DFT results

[r²SCAN] tetragonal intermetallic RhCu4 (I4/m, no. 87): electronic density of states near the Fermi level (within about 0.4 eV) = 0.585 states/eV per atom
[GGA-PBEsol] La2AuCu2 (P4/mbm), neutral Au vacancy, 30-atom cell: electronic density of states near the Fermi level (within about 0.4 eV) = 0.803 states/eV per atom
[HSE] Pr3Tl (Pm-3m), neutral Tl vacancy, 32-atom cell: electronic density of states near the Fermi level (within about 0.4 eV) = 0.778 states/eV per atom, spin polarization near EF = 16.52 %, largest on-site spin moment = 2.416 μ_B
[mBEEF] tetragonal MnSn2 (manganese distannide) (I4/mcm, no. 140), Be_{Sn} center, 1 of 16 replaced: electronic density of states near the Fermi level (within about 0.4 eV) = 0.578 states/eV per atom, spin polarization near EF = -31.22 %, total spin moment per cell = 27.76 μ_B, largest on-site spin moment = 3.655 μ_B
[HSE] trigonal Nb2CuCS2 (P3m1, no. 156): electronic density of states near the Fermi level (within about 0.4 eV) = 0.212 states/eV per atom
[GGA-PBEsol] monoclinic intermetallic Mg2Y2Cu (C2/c, no. 15): electronic density of states near the Fermi level (within about 0.4 eV) = 0.866 states/eV per atom
[SCAN+rVV10] W3Ni2N (P4132), C substituting for N, 1 in 4: electronic density of states near the Fermi level (within about 0.4 eV) = 0.617 states/eV per atom
[BEEF-vdW] tetragonal calcium cobalt platinum silicide (Ca2CoPt3Si4) (P-4m2, no. 115), Co_{Si}^0 center (site 2 of 3), 30-atom simulation cell: electronic density of states near the Fermi level (within about 0.4 eV) = 0.571 states/eV per atom, spin polarization near EF = -6.18 %, largest on-site spin moment = 1.491 μ_B